Computed values

| Compound | Symmetry | System | Functional | Remark | Result |
|---|---|---|---|---|---|
| monoclinic MnCrSe₄ | P2/m | sheet, 2-layer-thick film | r2SCAN+rVV10 | - | theoretical band gap 0.00 eV |
| tetragonal Sn₄AgPt₃Sr₂ | P4̄m2 | neutral Ag(Pt) (4-fold site), 30-atom simulation cell, with respect to the elemental phases | r2SCAN+D3(BJ) | - | defect formation energy 0.93 eV |
| monoclinic AlGa₅N₆ | Pm | - | HSE06 | - | theoretical widest gap near the Fermi level 3.392 eV; theoretical gap between filled and empty levels 3.392 eV |
| tetragonal SnRu₂U₂(100) slab | P4/mbm | film 11.2 angstroms in thickness | PBEsol | - | surface energy 1.88 J/m² |
| tetragonal Cu₂AuMg | P4/mmm | neutral Vac(Au), supercell of 32 atoms | HSE06 | - | density of states within about 0.4 eV of the Fermi level 0.241 states/eV per atom |
| Mg6La3Zn3AsP8 | P31m | close pair | optB88-vdW | doubtful: it includes the strain energy of another functional's geometry | interaction energy of the pair (negative for attraction) 0.016 eV |
| post-perovskite MgGeO₃ | - | P(O) (4-fold site), substitution level 1/18 | r2SCAN | - | net spin moment of the cell 1 μB; largest spin moment on one atom 0.457 μB |
| Pt2S3Se | - | Sb substituting for S (site 3 of 3) in a sheet, 1 in 18 | r2SCAN+D3(BJ) | doubtful | work function 6.11 eV |